DFT results

compound  space group  case  functional  remark  slope of the formation energy with tensile biaxial strain in the (001) plane (charge +1, Fermi level at the valence band top) [meV/%]  slope of the formation energy with tensile strain under uniaxial stress along [100] (charge +1, Fermi level at the valence band top) [meV/%]
monoclinic HfO2  P21/c  Re on Hf's site, in its lowest form at each charge  hybrid DFT (HSE06)  the supercell may bias an open shell's anisotropy; not checked against measurements  109  56